## Al2 As3 Ga4 P3 (space group #8), [010] axis strained uniaxially by +3%
PET-OMat-S (machine-learned potential) results
volume per atom: 22.6 Å3/atom